Simulation summary

Task: estimate the r²SCAN+rVV10 result for GaN:Be,O (rock salt, Be cation fraction 4.17%, O anion fraction 4.17%) (stress-free, one quasi-random Ga46Be2N46O2 cell).
Answer: unit-cell volume per cation site 18.60 Å³

Task: estimate the HSE06 on r²SCAN+rVV10 geometries result for Al on the Hf sublattice paired with a missing O atom at the 180° ferroelectric domain wall on (010) in polar orthorhombic (Pca2₁) HfO₂ (with the tetragonal pattern reversed and the polar layers in register, which is locally Pbca, charge +1, defect at (0, 0, 0) and (0.25, -0.25, -0.25) of the non-polar parent's cell, 3-fold O site, one defect per 53 Å² of wall, wall moving with oxygen crossing the cation plane) (remark: not checked against measurements).
Answer: activation energy for motion of an equal area of pristine domain wall 0.930 eV

Q: What does harmonic transition-state theory on optB88-vdW//rev-vdW-DF2 give for the reaction AlI3* + CoCl2* → AlClI3* + CoCl* on Al/Co-terminated CoAl(110) (remark: the same calculation in rev-vdW-DF2 missed its lab check on barriers; an adsorbate has partly split; close to its periodic image, so may depend on the cell's size; only an estimate, as no saddle converged)?
A: The log10 of the forward rate coefficient in s⁻¹ per surface site at 200 °C, for unit coverages of the reactants is 8.6, the log10 of the forward rate coefficient in s⁻¹ per surface site at 300 °C, for unit coverages of the reactants is 9.5 and the log10 of the forward rate coefficient in s⁻¹ per surface site at 400 °C, for unit coverages of the reactants is 10.1.

Q: What does RPBE give for substitutional niobium (NbTi) in α-titanium (remark: the same calculation in PBEsol missed its lab check)?
A: The defect relaxation volume is 1.1 Å³, the rate of change of formation energy with (001) in-plane biaxial tensile strain is 7 meV/% and the ∂E_form/∂ε for [100] uniaxial loading with free lateral relaxation, tensile strain positive is 2 meV/%.

Q: What does B2GP-PLYP-D3(BJ)//ωB97X-D3(BJ) give for dissociative electron ionisation of an isolated SnH₂Cl molecule giving neutral SnH₂, Cl⁺ and 2 outgoing electrons (remark: not checked against measurements)?
A: The thermochemical threshold at 0 K is 15.68 eV.

Q: What does optB88-vdW//rev-vdW-DF2 give for deposition of solid Mo from gaseous MoO₂Br₂ and HCOOH by MoO₂Br₂ + 3 HCOOH → Mo + 3 CO₂ + 2 HBr + 2 H₂O, with all other species gaseous (remark: this method missed its lab check, putting depositions too far uphill)?
A: The E_elec(products) − E_elec(reactants) is 0.87 eV, the reaction free energy at 200 °C with each gas at 1 bar is -1.08 eV, the reaction free energy at 300 °C with each gas at 1 bar is -1.44 eV and the reaction free energy at 400 °C with each gas at 1 bar is -1.80 eV.

Task: estimate the r²SCAN+rVV10 result for an unsupported (001) thin film of β-phase (C2/m) Ga₂O₃ with a thickness of 6 cation layers (indexed on a 12.2 × 3.0 × 5.8 Å cell, 2×1 cell, with 4 H2O taken up on each face per 37 Å² cell) (remark: not checked against measurements).
Answer: average bond length d_avg in cation layer 1 from the surface (mean of both sides of the slab) 1.929 angstrom, average bond length d_avg in cation layer 2 from the surface (mean of both sides of the slab) 1.930 angstrom and average bond length d_avg in cation layer 3 from the surface (mean of both sides of the slab) 1.930 angstrom

Task: estimate the B3LYP-D4/C-PCM result for the third transition state in the aqueous cleavage of the Si-Si bond of SiH2(OH)-Si(OH)3 (a cluster model of silicon) by water (3 further explicit waters, in pure water, associative path; at this point: 3 H transfers).
Answer: distance between the central Si and the leaving Si 3.815 angstrom and magnitude of the imaginary frequency ν‡ 942 1/cm